DFT results

Yb-doped tetragonal (P42/nmc) HfO2 with Yb on 6.25% of cation sites and compensating vacancies on 1.56% of O sites, cell and ions relaxed to zero stress, single Hf30Yb2O63 SQS cell by r2SCAN+rVV10 → effective CN of Yb 7.6, average bond distance of Yb to its bonded neighbors 2.290 Å, effective CN of Hf 6.7, average bond distance of Hf to its bonded neighbors 2.142 Å, effective CN of O 3.4, average bond distance of O to its bonded neighbors 2.149 Å
antipolar orthorhombic (Pbca) Hf0.5Zr0.5O2 with Yb on 18.8% of the cation sites and compensating vacancies on 4.69% of the O sites, stress-free, one quasi-random Hf13Zr13Yb6O61 cell by r2SCAN+rVV10 (remark: a more distorted form of the stress-free antipolar phase is lower) → effective CN of Yb 6.6, average bond distance of Yb to its bonded neighbors 2.247 Å, effective CN of Hf 6.6, average bond distance of Hf to its bonded neighbors 2.125 Å, effective CN of Zr 6.5, average bond distance of Zr to its bonded neighbors 2.142 Å
polar orthorhombic (Pca21) HfO2 with Yb on 12.5% of the cation sites and compensating vacancies on 3.12% of the O sites, stress-free, one quasi-random Hf28Yb4O62 cell by r2SCAN+rVV10 → effective CN of Yb 6.7, average bond distance of Yb to its bonded neighbors 2.259 Å, effective CN of Hf 6.5, average bond distance of Hf to its bonded neighbors 2.123 Å, effective CN of O 3.4, average bond distance of O to its bonded neighbors 2.135 Å